Simulation summary

PET-MAD-S 1.6 (machine-learned potential) run on La₂RhScZn₂ [I4/mmm, no. 139] (remark: doubtful: the cell and its end members may not have kept one structure) finished: mixing energy relative to Sc₃RhZn₂ and La₃RhZn₂ in the P4/mmm structure = 64.91 meV per atom
DFT (r2SCAN) run on LaRhSc₂Zn₂ [I4mm, no. 107] (remark: doubtful: the cell and its end members may not have kept one structure) finished: mixing energy relative to Sc₃RhZn₂ and La₃RhZn₂ in the P4/mmm structure = 63.88 meV per atom